Task: estimate the PBEsol+DMFT result for the IrNi₄(100) surface (I4/m, tetragonal) (slab thickness = 8.4 Å).
Answer: max. long-lived d moment (PM state) 0.617 μB, maximum short-time (τ = 0) d-shell moment 1.061 μB and quasiparticle mass renormalisation 1.878

Q: What does PBEsol+DMFT give for Sc2Mn2O7 (Fd-3m)?
A: The max. long-lived d moment (PM state) is 2.968 μB and the maximum short-time (τ = 0) d-shell moment is 3.170 μB.

Q: What does PBEsol+DMFT give for A15 Nb₃Al (Pm-3n, cubic)?
A: The max. long-lived d moment (PM state) is 0.181 μB and the maximum short-time (τ = 0) d-shell moment is 1.744 μB.

Q: What does PBEsol+DMFT give for a manganese-for-platinum substitution (site 1 of 4) in β-NbPt₃ (x_Mn = 8.33%)?
A: The max. long-lived d moment (PM state) is 3.463 μB and the maximum short-time (τ = 0) d-shell moment is 3.627 μB.

Q: What does PBEsol+DMFT give for Ga substituting for Fe (15-fold site) in Fe5Si3 (P63/mcm) (1 in 20)?
A: The max. long-lived d moment (PM state) is 1.163 μB and the maximum short-time (τ = 0) d-shell moment is 2.024 μB.

Q: What does PBEsol+DMFT give for Ag₄Co₃IrTe₈ (R-3m, rhombohedral)?
A: The max. long-lived d moment (PM state) is 0.133 μB, the maximum short-time (τ = 0) d-shell moment is 1.314 μB and the quasiparticle mass renormalisation is 1.159.

Task: estimate the PBEsol+DMFT result for the La₃CrAl₃Ge₂(10-10) surface (P-62m, hexagonal) (slab thickness = 12.4 Å).
Answer: max. long-lived d moment (PM state) 3.640 μB and maximum short-time (τ = 0) d-shell moment 3.846 μB

Q: What does PBEsol+DMFT give for WMoVSe6 (Cm)?
A: The max. long-lived d moment (PM state) is 0.488 μB, the maximum short-time (τ = 0) d-shell moment is 1.853 μB and the quasiparticle mass renormalisation is 1.337.

Q: What does PBEsol+DMFT give for FeCo₃Ni₃ (P6₃/m, hexagonal)?
A: The max. long-lived d moment (PM state) is 2.369 μB and the maximum short-time (τ = 0) d-shell moment is 2.664 μB.

Q: What does PBEsol+DMFT give for half-Heusler ErNiSb (F-43m)?
A: The max. long-lived d moment (PM state) is 0.000 μB and the maximum short-time (τ = 0) d-shell moment is 0.951 μB.

Q: What does PBEsol+DMFT give for a palladium-for-germanium substitution in MgAgAs-type TiPtGe (substitution level 1/8)?
A: The max. long-lived d moment (PM state) is 0.124 μB and the maximum short-time (τ = 0) d-shell moment is 1.580 μB.

Task: estimate the PBEsol+DMFT result for TiAg₈ (I4/mmm, tetragonal).
Answer: max. long-lived d moment (PM state) 1.207 μB, maximum short-time (τ = 0) d-shell moment 1.954 μB and quasiparticle mass renormalisation 1.775

Task: estimate the PBEsol+DMFT result for ZrPdSi (P-62m, hexagonal).
Answer: max. long-lived d moment (PM state) 0.000 μB, maximum short-time (τ = 0) d-shell moment 0.792 μB and quasiparticle mass renormalisation 1.009

Task: estimate the PBEsol+DMFT result for A15 V₃Au (Pm-3n, cubic).
Answer: max. long-lived d moment (PM state) 0.546 μB and maximum short-time (τ = 0) d-shell moment 1.993 μB

Q: What does PBEsol+DMFT give for NbWPtAl₅ (Pmm2, orthorhombic)?
A: The max. long-lived d moment (PM state) is 0.122 μB, the maximum short-time (τ = 0) d-shell moment is 1.734 μB and the quasiparticle mass renormalisation is 1.044.

Task: estimate the PBEsol+DMFT result for Co substituting for Fe in FeCu4S4 (I-42m) (1 in 4).
Answer: max. long-lived d moment (PM state) 2.853 μB and maximum short-time (τ = 0) d-shell moment 3.050 μB

Q: What does PBEsol+DMFT give for a niobium-for-indium substitution in delafossite CuInO₂ (R-3m, rhombohedral) (x_Nb = 25%)?
A: The max. long-lived d moment (PM state) is 1.736 μB and the maximum short-time (τ = 0) d-shell moment is 2.050 μB.

Q: What does PBEsol+DMFT give for a 2D form of HfNb₂Se₆ (C2/m, monoclinic) (1 ML)?
A: The max. long-lived d moment (PM state) is 0.252 μB, the maximum short-time (τ = 0) d-shell moment is 1.714 μB and the quasiparticle mass renormalisation is 1.155.

Q: What does PBEsol+DMFT give for a 2D form of MnSnSe₄ (P2/m, monoclinic) (2L)?
A: The max. long-lived d moment (PM state) is 3.216 μB and the maximum short-time (τ = 0) d-shell moment is 3.440 μB.

Q: What does PBEsol+DMFT give for CaLa₂RhS₂O₄ (P-1, triclinic)?
A: The max. long-lived d moment (PM state) is 0.694 μB and the maximum short-time (τ = 0) d-shell moment is 1.399 μB.

Task: estimate the PBEsol+DMFT result for Ni₂AuCu (I-4m2, tetragonal).
Answer: max. long-lived d moment (PM state) 0.332 μB, maximum short-time (τ = 0) d-shell moment 1.009 μB and quasiparticle mass renormalisation 2.298

Task: estimate the PBEsol+DMFT result for Mn₂Ni₃Si (P6₃/mmc, hexagonal).
Answer: max. long-lived d moment (PM state) 3.611 μB and maximum short-time (τ = 0) d-shell moment 3.756 μB

Task: estimate the PBEsol+DMFT result for Ta2RuCN2 (Pm).
Answer: max. long-lived d moment (PM state) 0.207 μB, maximum short-time (τ = 0) d-shell moment 1.576 μB and quasiparticle mass renormalisation 1.134

Q: What does PBEsol+DMFT give for a neutral tantalum-site vacancy (next to 12 Fe, 1 Ga and 3 Nb) in Ta₂NbFe₈Ga (P3m1, trigonal) (36 atoms per supercell)?
A: The max. long-lived d moment (PM state) is 0.951 μB and the maximum short-time (τ = 0) d-shell moment is 1.979 μB.

Q: What does PBEsol+DMFT give for LiAgMn₂TiSe₆ (P312, trigonal)?
A: The max. long-lived d moment (PM state) is 4.195 μB and the maximum short-time (τ = 0) d-shell moment is 4.273 μB.

Task: estimate the PBEsol+DMFT result for TiW₂NbO₈ (Pmm2, orthorhombic).
Answer: max. long-lived d moment (PM state) 0.214 μB and maximum short-time (τ = 0) d-shell moment 1.459 μB

Task: estimate the PBEsol+DMFT result for the ordered W₀.₅Mo₀.₅GeSi(110) surface (P4/mmm, tetragonal) (slab thickness = 4.6 Å).
Answer: max. long-lived d moment (PM state) 0.205 μB, maximum short-time (τ = 0) d-shell moment 1.806 μB and quasiparticle mass renormalisation 1.070

Q: What does PBEsol+DMFT give for Ca substituting for Ru in RuB2 (Pmmn) (1 in 8)?
A: The max. long-lived d moment (PM state) is 0.115 μB and the maximum short-time (τ = 0) d-shell moment is 1.516 μB.

Q: What does PBEsol+DMFT give for Sc₂Ni₃Sn₂ (Cm, monoclinic)?
A: The max. long-lived d moment (PM state) is 0.168 μB, the maximum short-time (τ = 0) d-shell moment is 0.982 μB and the quasiparticle mass renormalisation is 1.268.

Task: estimate the PBEsol+DMFT result for Fe₂Pt₂PdNi (Cm, monoclinic).
Answer: max. long-lived d moment (PM state) 2.744 μB and maximum short-time (τ = 0) d-shell moment 2.918 μB

Task: estimate the PBEsol+DMFT result for Se substituting for S (site 1 of 4) in WVS4 (P-3m1) (1 in 24).
Answer: max. long-lived d moment (PM state) 0.525 μB and maximum short-time (τ = 0) d-shell moment 1.828 μB

Q: What does PBEsol+DMFT give for the neutral copper self-interstitial in K₂CuPbN₆O₁₂ (Fmmm, orthorhombic) (44 atoms per supercell)?
A: The max. long-lived d moment (PM state) is 0.006 μB and the maximum short-time (τ = 0) d-shell moment is 0.287 μB.